Computed values

With r²SCAN, we obtain for monoclinic calcium aluminum osmium oxide Ca₂AlOsO₆ (P2₁/c, #14) a density of 6.05 g/cm³, an energy above competing phases of -20 meV/atom and a cohesive energy of 5.92 eV/atom.